DFT results

crystal; space group; system; method; mean nearest-neighbour (NN) spacing [Å]; film thickness measured between the outermost atomic centers [Å]; shortest interatomic distance [Å]
Fe2MnGe(110) surface; F-43m; 6.0 Å thick film; DFT (PBEsol); 2.403; 4.311; 2.363
Ni3Pd2(10-11) surface; R-3m; 9.0 Å thick film; r2SCAN meta-GGA; 2.454; 7.935; 2.375